Formula	System	Method	Remark	lg θeq for molecular adsorption at 250 °C, with no reactions considered
methylated amorphous SiO2 (a model of SiOCH), with 2.8 Si-CH3 and 1.4 OH per nm²	(tert-butyl)phosphine adsorbed, 1.45 nm² cell, gas at 10 Pa	transition-state theory on ωB97M-V//r2SCAN+rVV10	not checked against measurements; one patch of a glass that a learned potential made; the slab may have a lower form	-6.9